Computed values

FeNiB2 (Amm2, orthorhombic), (110) surface, 6.2 Å thin film by DFT (PBEsol) → E_vac − E_F 5.37 eV
Hf2Au (I4/mmm, tetragonal), (001) surface, 11.5 Å thin film by PW91 → E_vac − E_F 4.09 eV
PtNiSi2 (P4mm, tetragonal), (110) surface, 6.9 Å thin film by revPBE → E_vac − E_F 4.72 eV
L12 ZnPt3, (111) surface, 6.8 Å thin film by RPBE → E_vac − E_F 5.03 eV